First-principles data

At the r2SCAN+rVV10 level, MoF6 adsorbed on 4H-SiC(0001), with one H on each top Si atom (0.98 nm² cell) (remark: not checked against measurements; an electron probably moves on adsorption; on the hexagonally stacked one of this polytype's two terraces) shows a ΔE$_{ads}$ for the molecularly adsorbed state (negative = stable) of -0.23 eV.

At the transition-state theory on rev-vdW-DF2//r2SCAN+rVV10 level, the reaction [C6H5O3P]H* + HfCl4 → [C6H5O3P]HfCl3* + HCl at a full inhibitor layer of phenylphosphonic acid (bound by PhPO3H2 → PC6H6O3* + ½ H2; 2.0 per nm²) on W(110) (clean surface) (at a gas pressure of 10 Pa, in a 1.48 nm² simulation cell) (remark: not checked against measurements; with estimated vibrations) shows a log10 of the net rate per site in s⁻¹ at 150 °C, ignoring competing reactions of 3.9, a log10 of the net rate per site in s⁻¹ at 250 °C, ignoring competing reactions of 3.2 and a log10 of the net rate per site in s⁻¹ at 350 °C, ignoring competing reactions of 2.5.